Calculated properties

Crystal, System, Functional, Remark, Result
gas-phase reaction CdEt → Cd + Et, -, a collision-limit estimate on ωB97M(2)//PBE0-D3(BJ), not checked against measurements, "maximum possible log10 k∞ at 200 °C, k∞ in s⁻¹ 12.8"
gas-phase reaction Co(nacnac)3 → Co(nacnac)2 + nacnac, "nacnac: N,N'-dimethyl-2,4-pentanediiminato", a collision-limit estimate on ωB97M-V//PBE0-D3(BJ), not checked against measurements; the functionals disagree widely; at the collision or kT/h limit, "maximum possible log10 k∞ at 400 °C, k∞ in s⁻¹ 13.1"
gas-phase reaction WO2(OEt)2 → WO2(OEt) + OEt, -, a collision-limit estimate on CCSD(T)//PBE0-D3(BJ), not checked against measurements, "maximum possible log10 k∞ at 200 °C, k∞ in s⁻¹ -29.7; maximum possible log10 k∞ at 300 °C, k∞ in s⁻¹ -21.0; maximum possible log10 k∞ at 400 °C, k∞ in s⁻¹ -14.9"
gas-phase reaction FeCpCl(CO)2 → FeCp(CO)2 + Cl, -, a collision-limit estimate on ωB97M-V//PBE0-D3(BJ), not checked against measurements, "maximum possible log10 k∞ at 200 °C, k∞ in s⁻¹ -15.6; maximum possible log10 k∞ at 300 °C, k∞ in s⁻¹ -9.9; maximum possible log10 k∞ at 400 °C, k∞ in s⁻¹ -5.9"
the gas-phase reaction Al(nPr)3 → Al(nPr)2 + nPr, -, a collision-limit estimate on r2SCAN-D4//PBE0-D3(BJ), not checked against measurements, "maximum possible log10 k∞ at 200 °C, k∞ in s⁻¹ -11.7; maximum possible log10 k∞ at 300 °C, k∞ in s⁻¹ -5.9; maximum possible log10 k∞ at 400 °C, k∞ in s⁻¹ -1.9"
the gas-phase reaction GeH3(hmds) → GeH3 + hmds, hmds: bis(trimethylsilyl)amido, a collision-limit estimate on ωB97M-V//PBE0-D3(BJ), not checked against measurements, "maximum possible log10 k∞ at 200 °C, k∞ in s⁻¹ -21.0; maximum possible log10 k∞ at 300 °C, k∞ in s⁻¹ -13.9; maximum possible log10 k∞ at 400 °C, k∞ in s⁻¹ -9.0"
gas-phase reaction SiH2Cl2 → SiH2Cl + Cl, -, a collision-limit estimate on PBE0-D3(BJ), not checked against measurements, "maximum possible log10 k∞ at 200 °C, k∞ in s⁻¹ -32.5; maximum possible log10 k∞ at 300 °C, k∞ in s⁻¹ -23.9; maximum possible log10 k∞ at 400 °C, k∞ in s⁻¹ -17.8"
the gas-phase reaction Ti(NMe2)3(OSiH3) → Ti(NMe2)3 + OSiH3, -, a collision-limit estimate on CCSD(T)//PBE0-D3(BJ), not checked against measurements, "maximum possible log10 k∞ at 200 °C, k∞ in s⁻¹ -41.3; maximum possible log10 k∞ at 300 °C, k∞ in s⁻¹ -30.8; maximum possible log10 k∞ at 400 °C, k∞ in s⁻¹ -23.4"
the gas-phase reaction Si(nBu)(OMe)3 → Si(OMe)3 + nBu, -, a collision-limit estimate on CCSD(T)//PBE0-D3(BJ), not checked against measurements, "maximum possible log10 k∞ at 200 °C, k∞ in s⁻¹ -22.9; maximum possible log10 k∞ at 300 °C, k∞ in s⁻¹ -15.3; maximum possible log10 k∞ at 400 °C, k∞ in s⁻¹ -9.9"
gas-phase reaction Ir(MeCp)(cod) → Ir(cod) + MeCp, "cod: 1,5-cyclooctadiene", a collision-limit estimate on CCSD(T)//PBE0-D3(BJ), not checked against measurements, "maximum possible log10 k∞ at 200 °C, k∞ in s⁻¹ -32.0; maximum possible log10 k∞ at 300 °C, k∞ in s⁻¹ -22.7; maximum possible log10 k∞ at 400 °C, k∞ in s⁻¹ -16.2"
gas-phase reaction VO(NEt2)3 → VO(NEt2)2 + NEt2, -, a collision-limit estimate on r2SCAN-D4//PBE0-D3(BJ), not checked against measurements, "maximum possible log10 k∞ at 200 °C, k∞ in s⁻¹ -10.4; maximum possible log10 k∞ at 300 °C, k∞ in s⁻¹ -4.9; maximum possible log10 k∞ at 400 °C, k∞ in s⁻¹ -1.0"
gas-phase reaction MgCl(OiPr) → MgCl + OiPr, -, a collision-limit estimate on ωB97M(2)//PBE0-D3(BJ), not checked against measurements, "maximum possible log10 k∞ at 200 °C, k∞ in s⁻¹ -24.8; maximum possible log10 k∞ at 300 °C, k∞ in s⁻¹ -17.3; maximum possible log10 k∞ at 400 °C, k∞ in s⁻¹ -12.0"